Simulation summary

## dissociative electron ionisation of an isolated SiHF molecule into SiH⁺, atomic fluorine and 2 outgoing electrons
ωB97M-V//ωB97X-D3(BJ) results
remark: not checked against measurements
thermochemical threshold energy at 0 K: 13.95 eV

## the gas-phase ion-pair formation e⁻ + GeCl3(OH) → GeCl2(OH)⁺ + Cl⁻ + e⁻
r²SCAN-D4//ωB97X-D3(BJ) results
remark: not checked against measurements
thermochemical threshold energy at 0 K: 8.56 eV

## the gas-phase dissociative ionization e⁻ + Ru(C2H4) → Ru + C2H4⁺ + 2 e⁻
B2GP-PLYP-D3(BJ)//ωB97X-D3(BJ) results
remark: not checked against measurements; an atom's spin-orbit lowering may be too small
thermochemical threshold energy at 0 K: 11.83 eV

## O⁻ production by DEA to gas-phase Co(O)H with CoH as the neutral fragment
B2GP-PLYP-D3(BJ)//ωB97X-D3(BJ) results
remark: not checked against measurements; spin-contaminated; an electronic state is unsure
thermochemical threshold energy at 0 K: 3.25 eV

## dissociative electron ionisation of an isolated LaI2(OH) molecule into LaI2⁺, neutral OH and 2 outgoing electrons
r²SCAN-D4//ωB97X-D3(BJ) results
remark: not checked against measurements
thermochemical threshold energy at 0 K: 11.31 eV

## H⁻ production by DEA to gas-phase CHF2CHF with CHF2CF as the neutral fragment, parent molecule: 1,2,2-trifluoroethyl radical
CCSD(T)//ωB97X-D3(BJ) results
remark: not checked against measurements
thermochemical threshold energy at 0 K: 3.30 eV

## the gas-phase dissociative ionization e⁻ + Mo(C6H6) → Mo⁺ + C6H6 + 2 e⁻
r²SCAN-D4//ωB97X-D3(BJ) results
remark: not checked against measurements
thermochemical threshold energy at 0 K: 8.17 eV

## gas-phase ion-pair formation e⁻ + Cu(acac)(PH3) → Cu(acac)⁻ + PH3⁺ + e⁻, acac: acetylacetonato
B2GP-PLYP-D3(BJ)//ωB97X-D3(BJ) results
remark: not checked against measurements
thermochemical threshold energy at 0 K: 10.92 eV

## gas-phase dissociative electron attachment e⁻ + InMe(iBu) → InMe + iBu⁻
B2GP-PLYP-D3(BJ)//ωB97X-D3(BJ) results
remark: not checked against measurements
thermochemical threshold energy at 0 K: 0.93 eV

## dissociative ionization of gaseous H3PO4 into HOPO2OH + H⁺ + 2 e⁻ by electron impact, parent molecule: phosphoric acid
PBE0-D3(BJ)//ωB97X-D3(BJ) results
remark: not checked against measurements
thermochemical threshold energy at 0 K: 18.21 eV

## gas-phase dissociative electron attachment e⁻ + CoCp(C2H4) → Co(C2H4)⁻ + Cp
ωB97M-V//ωB97X-D3(BJ) results
remark: not checked against measurements; a ground state's spin is unsure; spin-contaminated
thermochemical threshold energy at 0 K: 3.59 eV

## dissociative electron ionisation of an isolated WHF molecule into WH⁺, atomic fluorine and 2 outgoing electrons
ωB97M-V//ωB97X-D3(BJ) results
remark: not checked against measurements
thermochemical threshold energy at 0 K: 13.63 eV

## the gas-phase dissociative ionization e⁻ + ZnCl(OAc) → ZnCl⁺ + OAc + 2 e⁻
B2GP-PLYP-D3(BJ)//ωB97X-D3(BJ) results
remark: not checked against measurements
thermochemical threshold energy at 0 K: 13.24 eV

## gas-phase dissociative electron attachment e⁻ + GeHMeCl → GeHCl⁻ + CH3
CCSD(T)//ωB97X-D3(BJ) results
remark: not checked against measurements
thermochemical threshold energy at 0 K: 0.47 eV

## gas-phase dissociative electron attachment e⁻ + InMe(NMe2) → In(NMe2) + CH3⁻
PBE0-D3(BJ)//ωB97X-D3(BJ) results
remark: not checked against measurements
thermochemical threshold energy at 0 K: 0.88 eV

## gas-phase dissociative electron attachment e⁻ + Ti(iPr)Cl3 → TiCl3 + iPr⁻
B2GP-PLYP-D3(BJ)//ωB97X-D3(BJ) results
remark: not checked against measurements
thermochemical threshold energy at 0 K: 2.53 eV

## the gas-phase ion-pair formation e⁻ + TiCl4 → TiCl3⁺ + Cl⁻ + e⁻
B2GP-PLYP-D3(BJ)//ωB97X-D3(BJ) results
remark: not checked against measurements
thermochemical threshold energy at 0 K: 9.26 eV

## the gas-phase dissociative electron attachment e⁻ + AlCl2(OSiH3) → AlCl(OSiH3) + Cl⁻
r²SCAN-D4//ωB97X-D3(BJ) results
remark: not checked against measurements
thermochemical threshold energy at 0 K: 1.35 eV

## ionizing electron–W(CO)2(PH3) collision producing W(CO)2 + PH3⁺ + 2e in the gas phase
r²SCAN-D4//ωB97X-D3(BJ) results
remark: not checked against measurements
thermochemical threshold energy at 0 K: 11.70 eV

## TaF⁻ formation by electron attachment to gas-phase TaOF with loss of a neutral oxygen atom
B2GP-PLYP-D3(BJ)//ωB97X-D3(BJ) results
remark: not checked against measurements
thermochemical threshold energy at 0 K: 7.47 eV

## the gas-phase dissociative electron attachment e⁻ + SiMe(NC4H8) → Si(NC4H8)⁻ + CH3, ligand: pyrrolidino
B2GP-PLYP-D3(BJ)//ωB97X-D3(BJ) results
remark: not checked against measurements; a ground state's spin is unsure
thermochemical threshold energy at 0 K: 2.89 eV

## gas-phase dissociative electron attachment e⁻ + SiCl4(PMe3) → SiCl3(PMe3) + Cl⁻
r²SCAN-D4//ωB97X-D3(BJ) results
remark: not checked against measurements
thermochemical threshold energy at 0 K: 0.46 eV

## the gas-phase dissociative ionization e⁻ + CuCl(CNMe) → CuCl + CNMe⁺ + 2 e⁻, CNMe: methyl isocyanide
ωB97M-V//ωB97X-D3(BJ) results
remark: not checked against measurements
thermochemical threshold energy at 0 K: 13.56 eV

## gas-phase ion-pair formation e⁻ + GeMe(OH) → Ge(OH)⁺ + CH3⁻ + e⁻
PBE0-D3(BJ)//ωB97X-D3(BJ) results
remark: not checked against measurements
thermochemical threshold energy at 0 K: 9.71 eV